First-principles data

HSE12s gives rhombohedral Ba₂SrCu₃As₃ in R32, no. 155 (R32 ordering, 42% unlike pairs) (remark: doubtful: it includes the strain energy of another functional's geometry) a ΔE relative to the R32 ordered structure (67% unlike pairs) of -3.694 meV atom⁻¹.